{"formula": "rhombohedral AlF₃", "case": "Br atom occupying a F lattice site (BrF)", "xc": "DFT-r2SCAN", "distance from the Br atom to its nearest neighbour, Al (charge 0) [Å]": 2.28, "displacement of the Br atom from the lattice site (charge 0) [Å]": 0.72}